Calculated properties

SrLaSn$_{4}$ (P2/m) by SCAN (remark: doubtful) => density of electronic states g(E) within roughly 0.2 eV on either side of the Fermi level 0.474 states/eV per atom
Y$_{2}$AuPt$_{3}$ (P4mm) by SevenNet-0 (machine-learned potential) => volume 19.9 A^3/atom
VSCl (C2/m) by r2SCAN+D3(BJ) (remark: doubtful: the average over energy may be far from the value at the Fermi level itself, and can even change the other way) => density of electronic states g(E) within roughly 0.2 eV on either side of the Fermi level 0.543 states/eV per atom
TiSi$_{2}$O$_{6}$ (C2), +1.8% shear strain between [001] and [010] by rSCAN (remark: doubtful) => average electron effective mass 6.59 m_e
Fe$_{4}$NiGa$_{2}$ (R$\bar{3}$m), +1.5% biaxial strain in the (0001) plane, other dimensions held by GGA-PBEsol => average distance from each atom to its closest neighbor 2.438 Å, minimum first-shell distance around Fe 2.361 Å, maximum distance from Fe to its first-shell neighbors 2.924 Å
NaLiBeGeSe4 (I-4), +1% uniaxial strain along [001] by revTPSS => volume 23.3 A^3/atom
In2NBi (P3m1) by LDA (remark: doubtful: it includes the strain energy of another functional's geometry) => formation enthalpy -0.03 eV atom⁻¹
TiCuAl$_{2}$ (P4/mmm) by PBEsol+DMFT => largest screened d-shell local moment in the paramagnetic phase 0.215 μB, largest equal-time local magnetic moment of any d shell 1.637 μB, mass enhancement m*/m 1.171
LaCu2Ga (R-3m) by AM05 => formation enthalpy -0.32 eV atom⁻¹
C$_{26}$H$_{17}$F$_{2}$NO$_{4}$ (P$\bar{1}$), at 6 GPa by r2SCAN+D3(BJ) (remark: without LO-TO splitting) => highest Γ-point phonon frequency 3336 cm^-1
ScSb5Te9 (P3m1) by rVV10 (remark: without LO-TO splitting) => highest Γ-point phonon frequency 212 cm^-1
Ni$_{3}$Au$_{2}$AgGa$_{2}$ (Amm2) by GGA-PBEsol => computed band-gap energy 0.00 eV
FeSeO (P2$_{1}$/c), at 5 GPa by HSE06 => computed lowest direct bandgap 2.996 eV
ZrOs$_{2}$Sn (Fm$\bar{3}$m) by GGA-PBEsol (remark: without LO-TO splitting) => highest Γ-point phonon frequency 202 cm^-1
Zn2Pd6B (Fm-3m) by PET-MAD-S 1.6 (machine-learned potential) => frequency of the lowest Γ-point optical mode (negative values denote imaginary frequencies) 26.49 cm^-1
Al$_{3}$N$_{2}$As (Cmc2$_{1}$), +2.25% biaxial strain in the (001) plane by HSE06 => a-axis length 10.51 Å, unit cell dimension b 5.936 Å, unit cell dimension c 5.300 Å, crystallographic density D$_{x}$ 3.692 g/cm3, average distance from each atom to its closest neighbor 2.016 Å, minimum first-shell distance around N 1.915 Å